Calculated properties

P_Si with additional H near the SiO₂/Si(001) interface of model 3, Si side of interface 1, d = 7.7 Å by HSE (remark: one site in one model; the passivant doesn't stay bonded at the defect; its depth differs with its charge; not checked against measurements) -> defect binding energy (positive if binding is favorable) relative to H_i placed 8.3 Å inside the Si, with the Fermi energy at the VBM of Si -0.30 eV